First-principles data

According to RPBE + a Boltzmann size-effect model, C14 YOs2 [P6_3/mmc, #194] (no grain boundaries, completely diffuse surface scattering, orientation average) (remark: not checked against measurements; its bulk resistivity comes from a calculation that missed its lab check; the phonons aren't converged; the lattice has imaginary phonons at 295 K in one or more functionals; the mean free path is too short for Boltzmann transport to be reliable) has a thin-film resistivity at 295 K and 5 nm thickness of 108 μΩ-cm, a thin-film resistivity at 295 K and 10 nm thickness of 102 μΩ-cm, a thin-film resistivity at 295 K and 20 nm thickness of 99.3 μΩ-cm and a thin-film resistivity at 295 K and 50 nm thickness of 97.6 μΩ-cm.